First-principles data

* Zr2Pt2S2Te3Se3 in Cm: r2SCAN+D3(BJ) formation energy -0.85 eV per atom
* cubic Cs₂LiSb in F4̄3m: optB88-vdW computed smallest direct gap 1.107 eV
* tetragonal Ag₂NiCu in P4/mmm: r²SCAN density 9.995 g/cm³, mean distance to the nearest neighbour 2.667 Å, lattice constant a 2.783 Å, lattice constant c 7.248 Å, mean distance from the Ag site to its 14 nearest neighbours 2.842 Å
* hexagonal FrLuSe₂ in P6₃/mmc: GGA-PBEsol volume 30.7 Å³ per atom
* hexagonal CaNbB₄ in P6/mmm: r2SCAN+rVV10 volume 10.4 Å³ per atom
* tetragonal Ca₄AsSbO in I4mm, (100)-plane biaxial strain: +1.6%: GW (G0W0@PBE) computed smallest direct gap 2.405 eV
* Pt5Tl in Cmmm: GGA-PBEsol density of states within about 0.2 eV of the Fermi level 0.974 states/eV per atom, shear modulus (Hill average) 47.41 GPa, Young's modulus (Hill average) 133.3 GPa, Poisson's ratio (Hill average) 0.406, longitudinal speed of sound in a polycrystal 3.826 km/s, transverse speed of sound in a polycrystal 1.522 km/s
* Au2HgPbTe4 in I-42m, on the lattice of Au2HgGeTe4: r²SCAN mean distance to the nearest neighbour 2.702 Å, mean distance from the Pb site to its 4 nearest neighbours 2.889 Å
* hexagonal Mn₃SnGe₂ in P6/mmm: HSE magnetic moment 1.45 μB per atom
* trigonal ZrMo₂Se₈ in P3̄m1: optB88-vdW (remark: doubtful: the gap is so narrow that the bands may be inverted) electron effective mass 0.76 electron masses
* Mg2AlNO2 in Cmc21: SevenNet-l3i5 (machine-learned potential) lowest optical phonon at the zone centre (negative if imaginary) 176.5 cm⁻¹
* 2H-WS2 in P63/mmc, +2% biaxial strain in the (0001) plane: vdW-DF3-opt1 energy relative to the unstrained cell 12.14 meV/atom, mean in-plane stress, positive in tension 5.530 GPa